Computed values

[r²SCAN+rVV10 with HSE06 band edges] monolayer BiOCl on Ti2CCl2 (remark: this method failed a lab check: a barrier's change between two contacts, against spectra): n-SBH = -0.097 eV
[r²SCAN+rVV10 shifted to the HSE06 gap] ZrIBr2 (Ama2, orthorhombic): long-wavelength limit of the optical refractive index n∞ = 3.23, 589 nm refractive index = 1.56
[HSE06 + spin-orbit coupling] BeS (P63mc), holes: thermopower at 300 K for a doping level of 1e+18 cm⁻³ = 517 μV K⁻¹, thermopower at 300 K for a doping level of 1e+19 cm⁻³ = 322 μV K⁻¹, thermopower at 300 K for a doping level of 1e+20 cm⁻³ = 157 μV K⁻¹, thermopower at 300 K for a doping level of 1e+21 cm⁻³ = 65 μV K⁻¹
[r2SCAN] orthorhombic Ti2La2O7 (Cmc21, orthorhombic): conduction-band polaron mass = 6.0 m_0
[r2SCAN] Ir2La2Ca (P4/mbm, tetragonal): main component Vzz of the EFG tensor at Ir = 7.24 ×10²¹ V/m², ηQ(Ir) = 0.67, Ir quadrupolar coupling constant CQ (absolute value) = 143 MHz, highest nuclear quadrupole resonance frequency of iridium = 76.6 MHz
[r2SCAN] Sm2ReC2 (Pnma): energy above the hull (EAH) = 0.0 meV/atom, formation energy per atom including spin-orbit coupling = -0.453 eV/atom
[r²SCAN+rVV10 with HSE06 band edges] SnSr2S4 (Ama2, orthorhombic), Mn_Sn, in the growth limit that most favours this defect (remark: further charges may be stable): midgap formation energy = 1.33 eV
[G0W0 from r²SCAN] sulvanite (VCu3S4), r2SCAN-optimized structure: computed minimum direct band gap = 2.25 eV
[r2SCAN] MgPtAuIn (P4mm), 197Au Mössbauer spectrum: nuclear quadrupole splitting of Au = -1.04 mm/s, main component Vzz of the EFG tensor at Au = -9.84 ×10²¹ V/m², ηQ(Au) = 0.00
[r2SCAN] Ni5PtAl2 (Pbam): main component Vzz of the EFG tensor at Pt = -18.5 ×10²¹ V/m², ηQ(Pt) = 0.42
[r2SCAN] PdCrLa2As2O2 (P-4m2, tetragonal): AU = 0.45
[r2SCAN] IrHoSi3 (I4mm, tetragonal): main component Vzz of the EFG tensor at Ir = -9.50 ×10²¹ V/m², ηQ(Ir) = 0.00, Ir quadrupolar coupling constant CQ (absolute value) = 187 MHz, highest nuclear quadrupole resonance frequency of iridium = 93.7 MHz
[r²SCAN+rVV10] AuSbS2 (P-1, triclinic): main component Vzz of the EFG tensor at Au = -48.2 ×10²¹ V/m², ηQ(Au) = 0.27, Au quadrupolar coupling constant CQ (absolute value) = 638 MHz, highest nuclear quadrupole resonance frequency of gold = 323 MHz
[r2SCAN] AuRb3H6 (I4/mmm, tetragonal): main component Vzz of the EFG tensor at Au = 82.2 ×10²¹ V/m², ηQ(Au) = 0.00, Au quadrupolar coupling constant CQ (absolute value) = 1087 MHz, highest nuclear quadrupole resonance frequency of gold = 543 MHz
[r²SCAN with HSE06 band edges] orthorhombic perovskite PrInO3, antisite praseodymium on the indium sublattice, optimal growth conditions for forming the defect: midgap formation energy = 1.22 eV
[r²SCAN+rVV10] Au3Cs8Br4 (C2/m, monoclinic): computed minimum direct band gap = 0.41 eV, computed electronic band gap Eg with SOC included = 0.13 eV
[r2SCAN] Al5Ba4 (P63/mmc, hexagonal): resistivity × MFP, worst axis = 80.0 ×10⁻¹⁶ Ω m², transport spin polarisation = 21 %
[r²SCAN with HSE06 band edges] Sn2Al2Ca2O9 (Pbcn, orthorhombic), Cr_Sn, in the growth limit that most favours this defect: midgap formation energy = 0.77 eV
[r²SCAN + spin-orbit coupling] Bi4GeSe7 (P-3m1, trigonal) (remark: The undoped crystal's own electrons and holes change the coefficient by 10 μV/K or more up to 10¹⁸ per cm³ at 300 K, up to 10¹⁹ at 600 K and up to 10²⁰ at 900 K, and the second set's often at heavier doping and lower temperature too. Those values, of which some even have their sign reversed, hang on the gap, and on giving electrons and holes the same relaxation time. r2SCAN usually makes a gap too narrow. HSE06 gives these bands a gap of 0.23 eV): intrinsic thermopower at 600 K = -45 μV K⁻¹, intrinsic thermopower at 900 K = -43 μV K⁻¹
[r²SCAN + spin-orbit coupling] MgP4O11 (P21/c), electrons: thermopower at 900 K for a doping level of 1e+18 cm⁻³ = -561 μV K⁻¹, thermopower at 900 K for a doping level of 1e+19 cm⁻³ = -364 μV K⁻¹, thermopower at 900 K for a doping level of 1e+20 cm⁻³ = -176 μV K⁻¹
[HSE06] rhombohedral AlLaO3 (R-3c, rhombohedral), Sr_La-Sr_La associate (remark: the host may rearrange around Sr_La–Sr_La(+2)): association energy for EF at the VBM (isolated defects minus complex) = 0.20 eV
[DD-RSH-CAM] pyrite-type PtN2, v_N: ε(+/0) − Ev = 0.54 eV, Ec − ε(+/0) = 1.52 eV, ε(0/−) − Ev = 1.11 eV, Ec − ε(0/−) = 0.95 eV
[r²SCAN + spin-orbit coupling] RhCoW2 (P4/mmm, tetragonal): MAE per unit volume = -0.063 MJ/m³, magnetocrystalline anisotropy energy = -0.022 meV per magnetic atom
[r²SCAN shifted to the HSE06 gap] CuCN2 (Cmcm, orthorhombic): refractive index n along [100] at λ = 589 nm = 2.39, refractive index n along [010] at λ = 589 nm = 1.97, refractive index along the c axis at 589 nm = 7.43
[r²SCAN with HSE06 band edges] Mo4Y2O15 (P21/c, monoclinic), Gd_Y, in the growth limit that most favours this defect: formation energy in the 0 charge state with the Fermi level at the valence band maximum = 0.07 eV
[r²SCAN shifted to the HSE06 gap] Ag6CaF12 (P-1, triclinic): computed absorption onset energy minus bandgap = 0.01 eV, optical absorption edge at 10 μm⁻¹ (direct transitions only) = 1.66 eV, direct optical absorption coefficient α at λ = 589 nm = 35 per μm, theoretical maximum power conversion efficiency of a 0.5 μm thick solar cell from direct absorption = 29.9 %
[HSE06 + spin-orbit coupling] γ-In2Se3, n-type carriers: thermopower at 900 K for a doping level of 1e+18 cm⁻³ = -405 μV K⁻¹, thermopower at 900 K for a doping level of 1e+19 cm⁻³ = -216 μV K⁻¹, thermopower at 900 K for a doping level of 1e+20 cm⁻³ = -83 μV K⁻¹
[r²SCAN + spin-orbit coupling] MoFe2Ni (P4/mmm): orbital magnetic moment of molybdenum with spins along c = 0.010 μB, orbital magnetic moment of iron with spins along c = 0.044 μB, orbital magnetic moment of nickel with spins along c = 0.036 μB, Mo orbital magnetic moment (spin quantization axis along a) = 0.002 μB
[r2SCAN] IrFeBaO6 (P312, trigonal): mean spins by Hirshfeld partitioning (Fe) = 3.33 μB
[r²SCAN+U] VErO3 (Pnma, orthorhombic): C44 = 84.8 GPa, C55 = 103 GPa, C66 = 116 GPa
[r2SCAN] ZrFe2 contact on AlGaN2 (10-10): interfacial energy = 0.74 J m⁻²
[r²SCAN+U] Bi2EuSrCs2 (P-4m2, tetragonal): minimum magnon velocity v_min = 0.27 km/s